{"compound": "ScPtSn", "system": "(10-10) film, about 8 Å thick, with Pd for the outermost Pt", "method": "vdW-DF-cx", "electron work function [eV]": 4.6}
{"compound": "AlZrMg(10-10) slab", "space_group": "P-62m", "system": "13.6 Å film", "method": "DFT (r2SCAN)", "electron work function [eV]": 3.9}
{"compound": "molybdenum phosphide(110) slab", "space_group": "I4_1md", "system": "7.9 Å film", "method": "r²SCAN+SOC", "electron work function [eV]": 4.4}
{"compound": "RhZnLa2O6(010) slab", "space_group": "P2_1/c", "system": "5.7 Å film", "method": "DFT (PBEsol)", "electron work function [eV]": 5.0}